We ran transition-state theory on HSE06-D3(BJ)//r²SCAN+rVV10 with a ωB97M-V cluster correction on the reaction Ge2H6(g) → Ge2H5* + H* (dissociative adsorption) at the two atoms of one dimer (bare Ge and bare Ge) on otherwise Cl-covered Ge(001)-2×1 (2.56 nm² cell) (remark: r2SCAN+rVV10 missed its lab check on barriers) and found that its log10 of the rate of crossing the barrier in s⁻¹ (from the gas at 1 Torr, per free site, 300 °C) is 2.9, its log10 of the rate of crossing the barrier in s⁻¹ (from the gas at 1 Torr, per free site, 400 °C) is 2.7, its log10 of the rate of crossing the barrier in s⁻¹ (from the gas at 1 Torr, per free site, 500 °C) is 2.6, its log10 of the rate constant of crossing the barrier in s⁻¹ (from the adsorbed state, 300 °C) is 6.4, its log10 of the rate constant of crossing the barrier in s⁻¹ (from the adsorbed state, 400 °C) is 7.3 and its log10 of the rate constant of crossing the barrier in s⁻¹ (from the adsorbed state, 500 °C) is 8.0.